Simulation summary

the bands' velocities (r2SCAN, with PBEsol's spin-orbit correction) predicts that Ni2PtSn4 (space group No. 166) (spin-orbit: if heavy) has a plasma energy in r2SCAN, with any correction for spin-orbit coupling of 6.04 eV. the bands' velocities (r2SCAN, with PBEsol's spin-orbit correction) predicts that TaMo2 (space group No. 123) has a plasma energy in r2SCAN, with any correction for spin-orbit coupling of 6.74 eV. the bands' velocities (r2SCAN, with PBEsol's spin-orbit correction) gives VWMo (space group No. 156) (spin-orbit: if heavy) a plasma energy in r2SCAN, with any correction for spin-orbit coupling of 6.56 eV. the bands' velocities (r2SCAN, with PBEsol's spin-orbit correction) predicts that Hf2BeB3 (space group No. 191) has a plasma energy in r2SCAN, with any correction for spin-orbit coupling of 5.11 eV. the bands' velocities (r2SCAN, with PBEsol's spin-orbit correction) gives Hf3BeBN2 (space group No. 160) (spin-orbit: if heavy) a plasma energy in r2SCAN, with any correction for spin-orbit coupling of 5.10 eV. the bands' velocities (r2SCAN, with PBEsol's spin-orbit correction) gives Pt4TeSe3 (space group No. 8) (spin-orbit: if heavy) a plasma energy in r2SCAN, with any correction for spin-orbit coupling of 4.43 eV. the bands' velocities (r2SCAN, with PBEsol's spin-orbit correction) predicts that Bi4As3Se (space group No. 6) has a plasma energy in r2SCAN, with any correction for spin-orbit coupling of 3.59 eV. the bands' velocities (r2SCAN, with PBEsol's spin-orbit correction) predicts that ScHfSiAs (space group R3m) (spin-orbit: if heavy) has a plasma energy in r2SCAN, with any correction for spin-orbit coupling of 3.34 eV. the bands' velocities (r2SCAN, with PBEsol's spin-orbit correction) gives HfTi3Ir4GeSb3 (space group No. 160) (spin-orbit: if heavy) a plasma energy in r2SCAN, with any correction for spin-orbit coupling of 1.56 eV. the bands' velocities (r2SCAN, with PBEsol's spin-orbit correction) gives Ge2Te3 (space group P-3m1) (spin-orbit: if heavy) a plasma energy in r2SCAN, with any correction for spin-orbit coupling of 4.29 eV. the bands' velocities (r2SCAN, with PBEsol's spin-orbit correction) predicts that In4Te2Se3 (space group P-3m1) (spin-orbit: if heavy) has a plasma energy in r2SCAN, with any correction for spin-orbit coupling of 3.59 eV. the bands' velocities (r2SCAN, with PBEsol's spin-orbit correction) gives Ni3PtZn4 (space group No. 123) (spin-orbit: if heavy) a plasma energy in r2SCAN, with any correction for spin-orbit coupling of 5.92 eV.